When K$_4$CoMo$_4$O$_{15}$ in P$\bar{1}$, #2 is calculated with r²SCAN+U, the effective electron mass at 15° to the b* axis is 11 mₑ and the effective electron mass at 15° to the c direction is 30 mₑ.
We ran r2SCAN meta-GGA on ordered W$_{0.75}$Mo$_{0.25}$ in Immm, #71 and found that its σ$_{abs}$/V for a small spherical nanoparticle in water at λ = 400–700 nm is 10 μm²/μm³ and its σ$_{abs}$/V for a small spherical nanoparticle in water at λ = 700–1350 nm is 5.3 μm²/μm³.